| formula | symmetry | functional | result |
|---|---|---|---|
| K2CrMoN4 | P1 | HSE06 | calculated smallest valence-to-conduction band separation at the same k-point 1.60 eV |
| tetragonal CaNi4SbP2 | P4/mmm | r2SCAN | E_form -0.59 eV per atom |
| LuRuB2 | Pnma | r2SCAN | mean atoms-in-molecules (AIM) basin volume for Lu 12.7 Å^3; mean atoms-in-molecules (AIM) basin volume for Ru 16.6 Å^3; mean atoms-in-molecules (AIM) basin volume for B 9.1 Å^3 |
| trigonal InHfSbO6 | P-31c | r2SCAN | indium electric field gradient (V_zz) 1.40 ×10²¹ V/m²; electric field gradient asymmetry η at the indium nucleus 0.00; modulus of the indium nuclear quadrupole coupling e²Qq/h 26.2 MHz; highest In NQR frequency 4.36 MHz; hafnium electric field gradient (V_zz) 20.7 ×10²¹ V/m²; electric field gradient asymmetry η at the hafnium nucleus 0.00 |